Ca3Ag3AsP2 in P-62m
functional: r²SCAN
interband ε2 (0.5 eV): 2.1
interband ε2 (0.75 eV): 1.6
interband ε2 (1 eV): 2.0
interband ε2 (1.25 eV): 2.6
interband ε2 (1.5 eV): 4.9
interband ε2 (2 eV): 5.5

Sr2Ag4SnBi3 in P-4m2
functional: r2SCAN+rVV10
interband ε2 (0.5 eV): 51
interband ε2 (0.75 eV): 25
interband ε2 (1 eV): 16
interband ε2 (1.25 eV): 10
interband ε2 (1.5 eV): 9.8
interband ε2 (2 eV): 14

Zr2Ti3Ir in R-3m
functional: r²SCAN
interband ε2 (3 eV): 19
interband ε2 (5 eV): 11

Sc$_2$MgPd$_3$ in P$\bar{3}$m1
functional: r²SCAN
interband ε2 (0.5 eV): 78
interband ε2 (0.75 eV): 30
interband ε2 (1 eV): 13
interband ε2 (1.25 eV): 7.9
interband ε2 (1.5 eV): 5.1
interband ε2 (2 eV): 4.5